First-principles data

## aqueous cleavage of the Si-O bond of SiF2-O in the ring SiF2O(SiH2O) (a cluster model of strained SiO2) by F⁻, 3 additional explicit water molecules, 1 M etchant, associative mechanism
r2SCAN-D4/SMD//B3LYP-D4 results
remark: this method missed its lab check; the change with temperature is unreliable; rough, as its top isn't a saddle
log10 of the pseudo-first-order Eyring rate constant per bond in s⁻¹ at 80 °C and 1 mol/L etchant: 6.9

## the aqueous cleavage of the Ti-N bond of Ti(NH2)3-NHTi(NH2)3 (a cluster model of a nitrogen-rich nitride of Ti) by HCl, 3 further explicit waters, etchant at 1 mol/L, its parts already together, direct path with no adduct
r2SCAN-D4/SMD//B3LYP-D4 results
remark: this method missed its lab check; the change with temperature is unreliable; the metal has fewer neighbors than in many solids, so may react far more easily than its film; the metal may hold too few waters; ωB97M-V's barriers on metals are below measured ones; forms with a further bridge, which can be much lower, were left out
log10 of the pseudo-first-order Eyring rate constant per bond in s⁻¹ at 80 °C and 1 mol/L preassociated etchant: 3.2

## Si-H cleavage by OH⁻(aq) in Si(SiH3)3-H (cluster model for Si), no additional explicit H2O molecules, 1 mol/L etchant, associative route
PBE0-D3(BJ)/SMD//B3LYP-D4 results
remark: this method missed its lab check; the change with temperature is unreliable; with so few waters the barrier may be far off
log10 of the pseudo-first-order Eyring rate constant per bond in s⁻¹ at 80 °C and 1 mol/L etchant: 6.1

## aqueous oxidation of the SiH-Si back bond at a corner site of an H-capped Si10 cluster modelling silicon (111), by H2O2 with HF, 3 additional explicit water molecules, 1 M preassociated etchant, single-step oxidation
PBE0-D3(BJ)/SMD//B3LYP-D4 results
remark: this method missed its lab check; the change with temperature is unreliable
log10 of the pseudo-first-order Eyring rate constant per bond in s⁻¹ at 80 °C and 1 mol/L preassociated etchant: -5.9

## Si–Ge bond cleavage in Si(GeH3)(OH)2-GeH3 (a cluster model of SiGe) by OH⁻ in aqueous solution, A-type (associative) path, +1 explicit H2O, 1 M etchant
PBE0-D3(BJ)/SMD//B3LYP-D4 results
remark: this method missed its lab check; the change with temperature is unreliable; with so few waters the barrier may be far off; ωB97M-V's barriers for Ge and SiGe are far above those from measured etch rates
log10 of the pseudo-first-order Eyring rate constant per bond in s⁻¹ at 80 °C and 1 mol/L etchant: 4.3

## Hf–O bond cleavage in Hf(OH)3-OHf(OH)3 (a cluster model of HfO2) by HF2⁻ in aqueous solution, explicit solvation by 6 further H2O, 1 mol dm⁻³ etchant, mechanism in which the metal first coordinates the new ligand
LC-ωPBE-D3(BJ)/SMD//B3LYP-D4 results
remark: this method missed its lab check; the change with temperature is unreliable; the metal has fewer neighbors than in many solids, so may react far more easily than its film; the metal may hold too few waters; ωB97M-V's barriers on metals are below measured ones; forms with a further bridge, which can be much lower, were left out
log10 of the pseudo-first-order Eyring rate constant per bond in s⁻¹ at 80 °C and 1 mol/L etchant: 4.3

## H2O2-mediated Sc-N cleavage of cluster Sc(OH)F(H2O)-NHSc(OH)2(H2O) (modelling ScN) in aqueous solution, O-O bond kept, explicit solvation by 3 further H2O, 1 mol dm⁻³ etchant, mechanism in which the metal first coordinates the new ligand
LC-ωPBE-D3(BJ)/SMD//B3LYP-D4 results
remark: this method missed its lab check; the change with temperature is unreliable; the metal has fewer neighbors than in many solids, so may react far more easily than its film; the metal may hold too few waters; ωB97M-V's barriers on metals are below measured ones; forms with a further bridge, which can be much lower, were left out
log10 of the pseudo-first-order Eyring rate constant per bond in s⁻¹ at 80 °C and 1 mol/L etchant: 4.9

## aqueous-phase hydrolysis of the Si-O linkage by water in the Si(OSiH3)(OH)2-OH cluster representing SiO2, associative pathway in pure water, 3 extra explicit H2O
ωB97M-V/C-PCM//B3LYP-D4 results
remark: this method missed its lab check; the change with temperature is unreliable
log₁₀(k_TST/s⁻¹) per bond (pure H₂O, 80 °C): -2.4
log₁₀(k_TST/s⁻¹) per bond (pure H₂O, 160 °C): -1.4